Computed values

Formula, Symmetry, Functional, Average volume per atom [Å^3/atom]
Li3Ni2F7, Cmc21, r2SCAN+U, 9.9
TaRuAu, I4mm, r2SCAN meta-GGA, 16.3
Co(AsF6)2, P-1, r2SCAN+U+rVV10, 11.8
NbTl2Na3Se6, C2/m, r2SCAN+rVV10, 24.5